Calculated properties

According to rMS-RPBEl, TaAsTe (P4/nmm) has a density of states within about 0.2 eV of the Fermi energy of 0.619 states/eV per atom. At the AM05 level, CrCs2ClBr5 (I4mm) (+2.4% biaxial strain in the (001) plane, other dimensions held) shows a density of states within about 0.2 eV of the Fermi energy of 1.103 states/eV per atom, a DOS spin polarization near E_F of 72.37 % and a largest atomic spin magnetic moment of 2.420 Bohr magnetons. At the WC level, Fe4Ti3Si (Im-3m) (at 15 GPa) shows a density of states within about 0.2 eV of the Fermi energy of 0.172 states/eV per atom. At the PBEsol level, the Ti-Ta-Al compound Ti4TaAl5 (P4/mmm) (-1.6% biaxial strain in the (001) plane) shows a density of states within about 0.2 eV of the Fermi energy of 0.777 states/eV per atom, an energy relative to the unstrained structure of 5.390 meV atom⁻¹ and an average in-plane stress (σ_xx + σ_yy)/2 (tensile > 0) of -3.499 GPa.